Computed values

formula & symmetry & theory & lattice constant a [Å] & lattice constant b [Å] & lattice constant c [Å] \\
\hline
orthorhombic LiCuMnF$_4$ & No. 74 & PBE+U & 5.949 & 6.570 & 8.853 \\